Simulation summary

Crystal  Case  Theory  Remark  Result
HfO2 on Ge(001)  Hf atom (bonded to 6 O at 1.95 to 2.40 Å and 1 F at 2.43 Å; bonded to the added F; 2.2 Å into the amorphous HfO2 from the interface) at a Ge dangling bond (backed by three Ge) with added F (charge 0; at the interface) in a stack  r²SCAN ΔSCF on HSE06 geometries  atoms' shifts narrowly missed their lab check; one small model of the interface; the frozen core made Hf's shifts 21% too large in test molecules  Hf 4f CLS vs. the same atom with the defect absent 0.16 eV
protonolysis reaction GaF$_3$ + HN(CH$_3$)$_2$ → Ga(N(CH$_3$)$_2$)F$_2$ + HF in the gas phase  -  CCSD(T)//ωB97X-D3(BJ)  -  reaction enthalpy ΔH$_r$ (298 K) 13.2 kJ/mol
amorphous Ga-Zn-O with Ga:Zn = 1:2  Ga atom (bonded to 5 O at 1.83 to 2.24 Å), pristine, quenched model 4  LAK on r²SCAN geometries  such values missed their lab check; a learned potential made the glass  ⁷¹Ga quadrupolar coupling constant C_Q 22.3 MHz
gaseous aluminium triiodide (AlI3)  Al atom (bonded to 3 I), in the isolated-molecule limit  all-electron r²SCAN ΔSCF on r²SCAN+rVV10 geometries  its lab check passed, but lacked some of these elements  E$_B$(Al 2p3/2) − E$_B$(Al 2p3/2 of Al bonded to 3 Cl in gas-phase AlCl$_3$) -0.92 eV
gas-phase dissociative ionization e⁻ + Ti(NMe2)3(OSiH3) → Ti(NMe2)2(OSiH3) + NMe2⁺ (rearranged) + 2 e⁻  -  r²SCAN-D4//ωB97X-D3(BJ)  not checked against measurements  thermodynamic threshold (T = 0 K) 9.31 eV
zinc-blende ZnS(110), with one H2S for each top Zn, a third of them split into SH and H  band of the rock of SH2 bonded to Zn (the lower in wavenumber of 2 such; 2 modes per cell) at the reacting site after the step S-H* + MoO2Cl2 → S-MoO2Cl* + HCl, 1.2 nm² cell  rev-vdW-DF2  the product may have lower forms  intensity-weighted ⟨ν̃_harm⟩ 582 cm^-1
Co substituting for Al at the Σ5 (310)[001] symmetric tilt grain boundary in θ-CuAl2  2.2 solute atoms per nm²  DFT (r2SCAN)  may include another fault beside the boundary  shortest Co–Al interatomic distance 2.27 Å; shortest Co–Cu interatomic distance 2.56 Å; segregation-induced normal expansion of the grain boundary, relative to the undecorated boundary -0.24 Å
the aqueous half-reaction [TiF(OH)3(H2O)2] + H⁺ + e⁻ ⇌ [TiF(OH)2(H2O)3]  -  ωB97M-V/C-PCM//B3LYP-D4 with no outer waters  the same calculation in ωB97M-V/SMD missed its lab check  standard redox potential (vs. SHE) -0.37 V